Relaxed structures from a DFT study of CCHCHCHC adsorbed on Ir(111) precovered with 3.9 N per nm²

They can include metastable forms and reference structures, such as a clean host or a free molecule. Learned potentials proposed many of the starting structures, and made any amorphous part.

A slab (C5H3Ir96N4), relaxed in rev-vdW-DF2 with the first 64 atoms held:
108
Lattice="10.9144 0 0 -5.4572 9.4522 0 0 0 27.5" pbc="T T F"
Ir 1.364 0.788 6
Ir 4.093 0.788 6
Ir 6.822 0.788 6
Ir 9.55 0.788 6
Ir 0 3.151 6
Ir 2.729 3.151 6
Ir 5.457 3.151 6
Ir 8.186 3.151 6
Ir -1.364 5.514 6
Ir 1.364 5.514 6
Ir 4.093 5.514 6
Ir 6.822 5.514 6
Ir -2.729 7.877 6
Ir 0 7.877 6
Ir 2.729 7.877 6
Ir 5.457 7.877 6
Ir 0 0 8.228
Ir 2.729 0 8.228
Ir 5.457 0 8.228
Ir 8.186 0 8.228
Ir -1.364 2.363 8.228
Ir 1.364 2.363 8.228
Ir 4.093 2.363 8.228
Ir 6.822 2.363 8.228
Ir -2.729 4.726 8.228
Ir 0 4.726 8.228
Ir 2.729 4.726 8.228
Ir 5.457 4.726 8.228
Ir -4.093 7.089 8.228
Ir -1.364 7.089 8.228
Ir 1.364 7.089 8.228
Ir 4.093 7.089 8.228
Ir 0 1.575 10.456
Ir 2.729 1.575 10.456
Ir 5.457 1.575 10.456
Ir 8.186 1.575 10.456
Ir -1.364 3.938 10.456
Ir 1.364 3.938 10.456
Ir 4.093 3.938 10.456
Ir 6.822 3.938 10.456
Ir -2.729 6.301 10.456
Ir 0 6.301 10.456
Ir 2.729 6.301 10.456
Ir 5.457 6.301 10.456
Ir -4.093 8.665 10.456
Ir -1.364 8.665 10.456
Ir 1.364 8.665 10.456
Ir 4.093 8.665 10.456
Ir 1.364 0.788 12.684
Ir 4.093 0.788 12.684
Ir 6.822 0.788 12.684
Ir 9.55 0.788 12.684
Ir 0 3.151 12.684
Ir 2.729 3.151 12.684
Ir 5.457 3.151 12.684
Ir 8.186 3.151 12.684
Ir -1.364 5.514 12.684
Ir 1.364 5.514 12.684
Ir 4.093 5.514 12.684
Ir 6.822 5.514 12.684
Ir -2.729 7.877 12.684
Ir 0 7.877 12.684
Ir 2.729 7.877 12.684
Ir 5.457 7.877 12.684
Ir 1.372 2.365 14.844
Ir 2.728 9.451 14.849
Ir 0.007 0.001 14.916
Ir 6.827 2.339 14.903
Ir -1.354 2.364 14.914
Ir 4.087 2.362 14.913
Ir 0.008 4.711 14.914
Ir 2.731 4.718 14.858
Ir 5.469 4.726 14.926
Ir 8.188 4.721 14.869
Ir -4.092 7.091 14.853
Ir -1.365 7.084 14.914
Ir 1.36 7.092 14.929
Ir 4.086 7.089 14.897
Ir -2.728 9.447 14.913
Ir -0.001 9.45 14.856
Ir 2.72 1.535 17.139
Ir -0.004 1.551 17.14
Ir 8.221 1.586 17.148
Ir 6.792 3.866 17.138
Ir 0.008 6.285 17.062
Ir 2.744 6.308 17.133
Ir 5.437 6.307 17.12
Ir 4.121 8.642 17.144
Ir -1.376 8.653 17.143
Ir 5.426 1.614 17.16
Ir -1.378 3.933 17.165
Ir 4.155 3.93 17.18
Ir -2.692 6.301 17.226
Ir -4.091 8.624 17.168
Ir 1.361 8.61 17.247
Ir 1.323 3.956 17.263
N 8.278 0.044 18.317
N 5.363 0.057 18.322
N 1.366 2.251 18.324
N 2.828 4.77 18.321
C -2.69 4.71 18.457
C -4.064 7.094 18.46
C 7.657 4.537 19.735
C 6.423 6.689 19.741
H 7.867 3.602 20.262
C 6.832 5.493 20.346
H 5.725 7.343 20.273
H 6.422 5.256 21.329

A slab (C5H3Ir96N4), relaxed in rev-vdW-DF2 with the first 64 atoms held:
108
Lattice="10.9144 0 0 -5.4572 9.4522 0 0 0 27.5" pbc="T T F"
Ir 1.364 0.788 6
Ir 4.093 0.788 6
Ir 6.822 0.788 6
Ir 9.55 0.788 6
Ir 0 3.151 6
Ir 2.729 3.151 6
Ir 5.457 3.151 6
Ir 8.186 3.151 6
Ir -1.364 5.514 6
Ir 1.364 5.514 6
Ir 4.093 5.514 6
Ir 6.822 5.514 6
Ir -2.729 7.877 6
Ir 0 7.877 6
Ir 2.729 7.877 6
Ir 5.457 7.877 6
Ir 0 0 8.228
Ir 2.729 0 8.228
Ir 5.457 0 8.228
Ir 8.186 0 8.228
Ir -1.364 2.363 8.228
Ir 1.364 2.363 8.228
Ir 4.093 2.363 8.228
Ir 6.822 2.363 8.228
Ir -2.729 4.726 8.228
Ir 0 4.726 8.228
Ir 2.729 4.726 8.228
Ir 5.457 4.726 8.228
Ir -4.093 7.089 8.228
Ir -1.364 7.089 8.228
Ir 1.364 7.089 8.228
Ir 4.093 7.089 8.228
Ir 0 1.575 10.456
Ir 2.729 1.575 10.456
Ir 5.457 1.575 10.456
Ir 8.186 1.575 10.456
Ir -1.364 3.938 10.456
Ir 1.364 3.938 10.456
Ir 4.093 3.938 10.456
Ir 6.822 3.938 10.456
Ir -2.729 6.301 10.456
Ir 0 6.301 10.456
Ir 2.729 6.301 10.456
Ir 5.457 6.301 10.456
Ir -4.093 8.665 10.456
Ir -1.364 8.665 10.456
Ir 1.364 8.665 10.456
Ir 4.093 8.665 10.456
Ir 1.364 0.788 12.684
Ir 4.093 0.788 12.684
Ir 6.822 0.788 12.684
Ir 9.55 0.788 12.684
Ir 0 3.151 12.684
Ir 2.729 3.151 12.684
Ir 5.457 3.151 12.684
Ir 8.186 3.151 12.684
Ir -1.364 5.514 12.684
Ir 1.364 5.514 12.684
Ir 4.093 5.514 12.684
Ir 6.822 5.514 12.684
Ir -2.729 7.877 12.684
Ir 0 7.877 12.684
Ir 2.729 7.877 12.684
Ir 5.457 7.877 12.684
Ir 8.19 4.717 14.848
Ir -2.723 9.449 14.833
Ir 0.009 0.009 14.899
Ir -1.365 2.369 14.884
Ir 1.38 2.353 14.905
Ir 4.092 2.352 14.914
Ir 6.831 2.366 14.883
Ir 0.014 4.723 14.919
Ir 2.729 4.718 14.869
Ir 5.459 4.724 14.911
Ir -4.08 7.086 14.899
Ir -1.362 7.081 14.908
Ir 1.364 7.084 14.861
Ir 4.078 7.077 14.909
Ir 2.73 9.445 14.897
Ir -0.004 9.451 14.921
Ir 2.744 1.553 17.138
Ir -1.317 3.923 17.15
Ir -2.715 6.29 17.145
Ir -0.006 6.294 17.144
Ir 5.458 6.318 17.063
Ir -1.37 8.629 17.136
Ir 8.199 1.514 17.221
Ir -0.034 1.581 17.161
Ir 5.522 1.593 17.177
Ir 1.34 3.839 17.16
Ir 4.16 3.863 17.157
Ir 6.799 3.925 17.161
Ir 2.778 6.301 17.236
Ir -4.108 8.6 17.166
Ir 4.175 8.611 17.159
Ir 1.336 8.651 17.218
N 2.747 4.572 18.284
N -2.715 4.711 18.281
N -2.734 9.416 18.284
N 1.286 7.027 18.36
C 9.588 0.828 18.5
C 6.818 0.906 18.547
C 9.451 0.425 19.834
C 6.976 0.602 19.911
H 10.358 0.135 20.373
C 8.216 0.366 20.506
H 6.07 0.475 20.511
H 8.226 0.059 21.553

A slab (C5H3Ir96N4), relaxed in rev-vdW-DF2 with the first 64 atoms held:
108
Lattice="10.9144 0 0 -5.4572 9.4522 0 0 0 27.5" pbc="T T F"
Ir 1.364 0.788 6
Ir 4.093 0.788 6
Ir 6.822 0.788 6
Ir 9.55 0.788 6
Ir 0 3.151 6
Ir 2.729 3.151 6
Ir 5.457 3.151 6
Ir 8.186 3.151 6
Ir -1.364 5.514 6
Ir 1.364 5.514 6
Ir 4.093 5.514 6
Ir 6.822 5.514 6
Ir -2.729 7.877 6
Ir 0 7.877 6
Ir 2.729 7.877 6
Ir 5.457 7.877 6
Ir 0 0 8.228
Ir 2.729 0 8.228
Ir 5.457 0 8.228
Ir 8.186 0 8.228
Ir -1.364 2.363 8.228
Ir 1.364 2.363 8.228
Ir 4.093 2.363 8.228
Ir 6.822 2.363 8.228
Ir -2.729 4.726 8.228
Ir 0 4.726 8.228
Ir 2.729 4.726 8.228
Ir 5.457 4.726 8.228
Ir -4.093 7.089 8.228
Ir -1.364 7.089 8.228
Ir 1.364 7.089 8.228
Ir 4.093 7.089 8.228
Ir 0 1.575 10.456
Ir 2.729 1.575 10.456
Ir 5.457 1.575 10.456
Ir 8.186 1.575 10.456
Ir -1.364 3.938 10.456
Ir 1.364 3.938 10.456
Ir 4.093 3.938 10.456
Ir 6.822 3.938 10.456
Ir -2.729 6.301 10.456
Ir 0 6.301 10.456
Ir 2.729 6.301 10.456
Ir 5.457 6.301 10.456
Ir -4.093 8.665 10.456
Ir -1.364 8.665 10.456
Ir 1.364 8.665 10.456
Ir 4.093 8.665 10.456
Ir 1.364 0.788 12.684
Ir 4.093 0.788 12.684
Ir 6.822 0.788 12.684
Ir 9.55 0.788 12.684
Ir 0 3.151 12.684
Ir 2.729 3.151 12.684
Ir 5.457 3.151 12.684
Ir 8.186 3.151 12.684
Ir -1.364 5.514 12.684
Ir 1.364 5.514 12.684
Ir 4.093 5.514 12.684
Ir 6.822 5.514 12.684
Ir -2.729 7.877 12.684
Ir 0 7.877 12.684
Ir 2.729 7.877 12.684
Ir 5.457 7.877 12.684
Ir 1.37 2.358 14.833
Ir 0.011 0.001 14.916
Ir 6.827 2.341 14.911
Ir -1.353 2.359 14.914
Ir 4.089 2.357 14.906
Ir -0.008 4.715 14.885
Ir 2.732 4.714 14.892
Ir 5.467 4.726 14.905
Ir 8.183 4.724 14.865
Ir -1.36 7.085 14.926
Ir 1.362 7.102 14.91
Ir 4.088 7.095 14.893
Ir 6.819 7.086 14.867
Ir 0.002 9.45 14.858
Ir 2.73 9.449 14.852
Ir -2.726 9.451 14.924
Ir 0.008 1.555 17.143
Ir 2.742 1.586 17.136
Ir 6.84 3.866 17.144
Ir 0.068 6.269 17.068
Ir -1.372 8.661 17.136
Ir 4.126 8.684 17.145
Ir 5.432 1.642 17.154
Ir 8.22 1.597 17.152
Ir -1.367 3.948 17.154
Ir 1.327 3.969 17.155
Ir 4.146 3.952 17.193
Ir 2.723 6.245 17.191
Ir -2.704 6.309 17.209
Ir 5.412 6.326 17.235
Ir -4.089 8.615 17.161
Ir 1.379 8.605 17.235
N 5.374 0.069 18.294
N 8.279 0.052 18.32
N 1.367 2.378 18.279
N 4.029 5.458 18.426
C -2.658 4.733 18.459
C -3.985 7.144 18.518
C 7.787 4.605 19.774
C 6.723 6.842 19.879
H 7.962 3.655 20.288
C 7.117 5.638 20.459
H 6.144 7.554 20.476
H 6.827 5.451 21.494
